[r²SCAN on HSE06 geometries] wurtzite gallium nitride [P6_3mc, No. 186], calcium substitutional on gallium neighboring a sulfur substitutional on nitrogen, charge +1, spin 1/2, about Cs symmetry, nucleus: Ca with 4 N at 2.18 to 2.53 Å and 1 S at 2.53 Å, part of the defect, 2.22 Å from the atom with the most spin: quadrupole coupling eQVzz/h of ⁴³Ca = 3.23 MHz, net spin on the atom (in its Voronoi cell) = 0.036 electrons
[r²SCAN on HSE06 geometries] C-type yttria, calcium substitutional on yttrium neighboring a hafnium substitutional on yttrium, charge +1, spin 1/2, on the Y site with 6 O at a mean 2.28 Å and the Y site with 6 O at a mean 2.28 Å, about C1 symmetry, nucleus: Ca with 6 O at 2.34 to 2.51 Å, part of the defect, 2.51 Å from the atom with the most spin: quadrupole coupling eQVzz/h of ⁴³Ca = -4.92 MHz, net spin on the atom (in its Voronoi cell) = -0.002 electrons
[r²SCAN on HSE06 geometries] tetragonal rutile tin dioxide, calcium substitutional on tin, charge 0, spin 1, about C2v symmetry, nucleus: Ca with 6 O at 2.17 to 2.38 Å, part of the defect, 2.38 Å from the atom with the most spin: quadrupole coupling eQVzz/h of ⁴³Ca = -4.16 MHz, net spin on the atom (in its Voronoi cell) = -0.009 electrons
[PBEsol on HSE06 geometries] wurtzite aluminum nitride, calcium substitutional on aluminum neighboring a titanium substitutional on aluminum, charge -1, spin 1/2, about Cs symmetry, nucleus: Ca with 5 N at 2.18 to 2.93 Å, part of the defect, 3.11 Å from the atom with the most spin: quadrupole coupling eQVzz/h of ⁴³Ca = -2.21 MHz, net spin on the atom (in its Voronoi cell) = 0.009 electrons